We ran r2SCAN-D4/SMD//B3LYP-D4 on the Si–H cleavage reaction of Si(OH)F2-H with OH⁻ in water (3 further explicit waters, etchant at 1 mol/L, associative path) (remark: this method missed its lab check) and found that its ΔG‡ at 25 °C (maximum rise in G from the reactants or any prior minimum) is 58.5 kJ mol⁻¹ and its log₁₀(k_TST/s⁻¹) per bond (25 °C, [etchant] = 1 M) is 2.5.

When the etch step *IrCl2 + *Cl → IrCl3(g) (the Ir is an adatom, and takes Cl from the terrace) on Ir(111) with a terrace Cl coverage of 5.9 nm⁻² (1.02 nm² cell) is calculated with r2SCAN+rVV10, the iridium-chlorine distance in the transition-state geometry, for the bond that forms is 3.01 angstrom, the Ir-Cl interatomic distance at the saddle point, shorter of two bonds the reaction breaks is 2.79 angstrom, the Ir-Cl interatomic distance at the saddle point, longer of two bonds the reaction breaks is 3.00 angstrom and the lower bound on the imaginary frequency of the first-order saddle point is 122 cm⁻¹.